{"compound": "cubic Lu3TlC", "space_group": "Pm-3m", "system": "lanthanum atom occupying a lutetium lattice site, site fraction 1/24", "method": "optB88-vdW", "average DOS within approximately ±0.4 eV of the Fermi level [states/eV per atom]": 0.301}
{"compound": "tetragonal Ti2W", "space_group": "I4/mmm", "system": "neutral boron interstitial, supercell size: 27 atoms", "method": "DFT-PBEsol", "average DOS within approximately ±0.4 eV of the Fermi level [states/eV per atom]": 1.340}
{"compound": "CaZr2Pd9", "space_group": "P4/mmm", "method": "DFT-r2SCAN", "average DOS within approximately ±0.4 eV of the Fermi level [states/eV per atom]": 0.364}
{"compound": "tetragonal Cu5Al4", "space_group": "I4/mmm", "system": "palladium atom occupying a copper lattice site (next to 4 Al and 8 Cu), site fraction 1/15", "method": "DFT (LDA)", "average DOS within approximately ±0.4 eV of the Fermi level [states/eV per atom]": 0.276}
{"compound": "tetragonal Ti5Si3", "space_group": "I4/mcm", "method": "DFT-HSE06", "average DOS within approximately ±0.4 eV of the Fermi level [states/eV per atom]": 0.752}
{"compound": "tetragonal W4Ag", "space_group": "I4/m", "system": "palladium atom occupying a silver lattice site, site fraction 1/5", "method": "rMS-RPBEl", "average DOS within approximately ±0.4 eV of the Fermi level [states/eV per atom]": 0.794}
{"compound": "A15 V3Pd", "space_group": "Pm-3n", "system": "calcium atom occupying a vanadium lattice site, with 4.17% calcium", "method": "DFT-r2SCAN", "average DOS within approximately ±0.4 eV of the Fermi level [states/eV per atom]": 1.166}
{"compound": "cubic IrPt3", "space_group": "Pm-3m", "system": "rhodium atom occupying an iridium lattice site, site fraction 1/8", "method": "DFT-HSE06", "average DOS within approximately ±0.4 eV of the Fermi level [states/eV per atom]": 1.037}